First-principles data

1. Mo4S3SeTe4 (P3m1), -0.8% biaxial strain in the (0001) plane: rVV10 lowest optical-branch frequency at the BZ center (negative for an imaginary mode) 15.18 1/cm
2. MgZn2Cl6 (C2/m), in the unit cell of MgCd2Cl6: rVV10 lowest optical-branch frequency at the BZ center (negative for an imaginary mode) 45.61 1/cm
3. HfAg3S4 (P-43m): PET-OMat-S (machine-learned potential) lowest optical-branch frequency at the BZ center (negative for an imaginary mode) 42.88 1/cm
4. Cu2GaAlOSe3 (P1): r²SCAN lowest optical-branch frequency at the BZ center (negative for an imaginary mode) 50.92 1/cm
5. Co2AlSi (Fm-3m), +1.6% biaxial strain in the (110) plane: r²SCAN lowest optical-branch frequency at the BZ center (negative for an imaginary mode) 232.8 1/cm
6. Hg2Cd3SSe4 (Imm2): Stillinger-Weber (force field) lowest optical-branch frequency at the BZ center (negative for an imaginary mode) 48.87 1/cm
7. Ga3AlN3As (R3m): PBEsol lowest optical-branch frequency at the BZ center (negative for an imaginary mode) 130.5 1/cm
8. K2GaYO4 (P2/m), on the lattice of K2GaInO4: MACE-MPA-0 (machine-learned potential) lowest optical-branch frequency at the BZ center (negative for an imaginary mode) 66.29 1/cm